Calculated properties

The (10-10) face of VMoN2 (P-3m1, trigonal) (4.8 Å thick) was studied in PBE, where its WF equals 4.6 eV.
The (11-20) face of silver chromium disulfide (R3m, rhombohedral) (6.9 Å thick) was studied in vdW-DF-cx (remark: doubtful: the gap is so narrow that the bands may be crossed or inverted), where its calculated bandgap energy equals 0.1 eV.
Within PBE, the (110) surface of B2 CoFe (Pm-3m) (7.9 Å film) is found to have a net spin moment of 2.2 μB/atom.
Within r2SCAN, the (1 1 0) face of CoCuAl (I4mm, tetragonal) (6.0 Å thick) (remark: doubtful) is found to have a WF of 4.8 eV.
Within PBE, a thin (100)-oriented layer of NbWO4 (thickness ≈ 11 Å, indexed as {110} in the underlying tetragonal cell) is found to have a density of states within about 0.2 eV of the Fermi energy of 0.483 states/eV per atom.
The (11-20) face of ordered Cd0.5Zn0.5S0.5Se0.5 (R3m, rhombohedral) (6.1 Å thick) was studied in PBE, where its average nearest-neighbor distance equals 2.412 Å, its film thickness (nucleus to nucleus) equals 4.722 Å and its minimum nearest-neighbour distance equals 2.307 Å.
The (11-20) surface of Ga2PSb (P3m1) (8.3 Å film) was studied in PBEsol, where its electron affinity χ equals 3.8 eV.
The (0 1 0) face of MnP-type platinum silicide (5.4 Å thick) was studied in PBE, where its density of states within about 0.4 eV of the Fermi energy equals 0.425 states/eV per atom.
Within SevenNet-l3i5 (machine-learned potential), MgBeO2 (P3m1, trigonal) is found to have a V/N of 10 Å^3/atom.
Neutral Rh_Ru in RuRhAl2 (P4/mmm, tetragonal) (32-atom cell, μi = μi(pure element)) was studied in PBEsol, where its formation enthalpy equals -1.1 eV.
Au6AsPS6 (R3, rhombohedral) was studied in PBEsol, where its longitudinal wave velocity of the polycrystalline aggregate equals 2.403 km/s, its speed of sound (shear waves, polycrystal) equals 1.109 km/s and its Debye characteristic temperature from elastic data equals 135.9 K.
Neutral V_Ge (site 3 of 5) in ordered Si0.5Ge2.5N4 (Pm, monoclinic) (28-atom supercell) was studied in LDA, where its net spin magnetisation per cell equals 4.001 μ_B and its largest atomic spin magnetic moment equals 0.728 μ_B.
A neutral Te vacancy (next to 3 Ta) in TiTaTe4 (P-3m1) (24-atom cell, from the pure elements) was studied in PBE+D3(BJ), where its formation enthalpy equals 2.8 eV.
Within GFN1-xTB (tight binding), ordered Al0.25Ga0.75As0.75P0.25 (R3m, rhombohedral) is found to have a mixing energy relative to AlGa3P4 and AlGa3As4 in the P-43m structure of -16.10 meV per atom.
SrCaZnWO6 (Pc, monoclinic) was studied in vdW-DF-C09, where its reciprocal of the direction-averaged inverse hole effective mass equals 0.925 m₀ and its mixing energy relative to Sr2ZnWO6 and Ca2ZnWO6 in the P21/c structure equals 11.03 meV per atom.
Within MS2, cesium thallium trichloride (Fm-3m, cubic) (remark: doubtful: it includes the strain energy of another functional's geometry) is found to have a ΔEf of -1.4 eV/atom.